DFT results

Task: estimate the r2SCAN result for Hf2Ni [C2/m].
Answer: bandwidth of hyperbolic dispersion 0.00 eV and avg. Im ε_inter for λ from 800 to 2500 nm 40

Task: estimate the r2SCAN result for Ca3YAg4 [P4/mmm].
Answer: bandwidth of hyperbolic dispersion 0.00 eV and avg. Im ε_inter for λ from 800 to 2500 nm 15

Q: What does r2SCAN give for the yttrium indium germanide Y2In3Ge3 [Pmmm, #47]?
A: The bandwidth of hyperbolic dispersion is 0.00 eV and the avg. Im ε_inter for λ from 800 to 2500 nm is 46.

Q: What does r2SCAN give for Pt4Sn [I4/m]?
A: The bandwidth of hyperbolic dispersion is 0.00 eV and the avg. Im ε_inter for λ from 800 to 2500 nm is 41.

Q: What does r2SCAN give for the Ca-Ti-Rh compound CaTiRh [P4/nmm, #129]?
A: The bandwidth of hyperbolic dispersion is 0.00 eV and the avg. Im ε_inter for λ from 800 to 2500 nm is 22.

Task: estimate the r2SCAN result for the strontium platinum arsenide Sr2Pt8As [Amm2, #38].
Answer: bandwidth of hyperbolic dispersion 0.00 eV and avg. Im ε_inter for λ from 800 to 2500 nm 45

Task: estimate the r2SCAN result for the La-Rh-Al compound La2Rh2Al3 [C2/m, #12].
Answer: bandwidth of hyperbolic dispersion 0.00 eV and avg. Im ε_inter for λ from 800 to 2500 nm 38

Q: What does r2SCAN give for HfCuZn [Immm]?
A: The bandwidth of hyperbolic dispersion is 0.00 eV and the avg. Im ε_inter for λ from 800 to 2500 nm is 23.

Task: estimate the r2SCAN result for Ca2Pd4InSn3 [P-4m2].
Answer: bandwidth of hyperbolic dispersion 0.00 eV and avg. Im ε_inter for λ from 800 to 2500 nm 34

Q: What does r2SCAN give for the Mg-Cu-Sn compound MgCu8Sn3 [P3m1, #156]?
A: The bandwidth of hyperbolic dispersion is 0.00 eV and the avg. Im ε_inter for λ from 800 to 2500 nm is 70.

Task: estimate the r2SCAN result for the Tb-Ir-In compound TbIrIn [P-62m, #189].
Answer: bandwidth of hyperbolic dispersion 0.00 eV and avg. Im ε_inter for λ from 800 to 2500 nm 44

Task: estimate the r2SCAN result for Zr4P3S [R-3m, #166].
Answer: bandwidth of hyperbolic dispersion 0.00 eV and avg. Im ε_inter for λ from 800 to 2500 nm 27

Q: What does r2SCAN give for Mg5Au3 [I4/mcm]?
A: The bandwidth of hyperbolic dispersion is 0.00 eV and the avg. Im ε_inter for λ from 800 to 2500 nm is 67.

Q: What does r2SCAN give for the Y-Au-Al compound YAuAl [Pnma, #62]?
A: The bandwidth of hyperbolic dispersion is 0.00 eV and the avg. Im ε_inter for λ from 800 to 2500 nm is 31.

Q: What does r2SCAN give for Sr5MgGa4 [P4/mmm]?
A: The bandwidth of hyperbolic dispersion is 0.00 eV and the avg. Im ε_inter for λ from 800 to 2500 nm is 28.

Task: estimate the r2SCAN result for the Mg-Pt-In compound Mg3PtIn [Pmmn, #59].
Answer: bandwidth of hyperbolic dispersion 0.00 eV and avg. Im ε_inter for λ from 800 to 2500 nm 33